Computed values

| formula | symmetry | system | functional | remark | result | experimental value |
|---|---|---|---|---|---|---|
| LiMg4InS6 | C2/m, No. 12 | - | the study of doping limits (r2SCAN, against HSE06's band edges) | - | p-type doping limit relative to the valence band maximum 1.01 eV; E_CBM − E_pin for n-type doping 0.94 eV; lesser of the p-type doping limit above EV and the n-type doping limit below EC 0.94 eV | - |
| Re4MnC3 | P-6m2, No. 187 | - | DFT-r2SCAN | - | G 236 GPa; modulus of elasticity 563 GPa | - |
| Ca2SiO4 | Pna2_1, No. 33 | - | DFT-r2SCAN | - | ΔHf -3.31 eV/atom | Ca2SiO4 (β, P21/c): formation enthalpy = -551.5 kcal/mol (298 K) |
| Ti2Sn2F15 | P1, No. 1 | - | r2SCAN+U+rVV10 | - | magnetization M 0.00 μB/atom | - |
| Cd2Sb2Se3S2 | P63mc | - | r2SCAN+rVV10 | - | magnetization M 0.00 μB/atom | - |
| PbGaF7 | Imma, No. 74 | - | DFT-r2SCAN | - | ε∞ (r2SCAN) 2.25 | - |
| Zr4Mn3Fe3Ni2 | Amm2, No. 38 | - | DFT-r2SCAN | - | largest atom-resolved magnetic moment 3.29 μ_B; saturation magnetization 0.82 T; magnitude of the spin polarization at the Fermi level 19 %; energy of the lowest non-ferromagnetic order relative to the ferromagnetic state 43 meV per magnetic atom | - |
| DyUO4 | Fd-3m, No. 227 | - | DFT-r2SCAN | 4f moments left out | largest atom-resolved magnetic moment 0.91 μ_B; saturation magnetization 0.15 T; energy of the lowest non-ferromagnetic order relative to the ferromagnetic state 4 meV per magnetic atom | - |
| Mg11Zn4CrS16 | I4/mmm, No. 139 | hydrogen interstitial defect (H_i) | DFT-r2SCAN | - | binding energy for single-H insertion -0.76 eV; ΔV on adding one H atom 55.9 Å³; M_tot(host cell + one H atom) − M_tot(host cell) -0.69 μ_B | - |
| Ac2GaN3 | Cmcm, No. 63 | - | r2SCAN+rVV10 | - | ρ_calc 9.49 g/cc; E_compound − E_competing phases 342 meV per atom; cohesive energy of the solid 5.06 eV/atom | - |
| TiNi4Cd | F-43m, No. 216 | - | DFT-r2SCAN | - | ρ_calc 8.71 g/cc; E_compound − E_competing phases 88 meV per atom; cohesive energy of the solid 4.29 eV/atom; D(EF) 0.68 per eV per atom | - |
| In2(CN2)3 | C2 | - | DFT-r2SCAN | - | cell volume per atom 14.0 Å3/atom | - |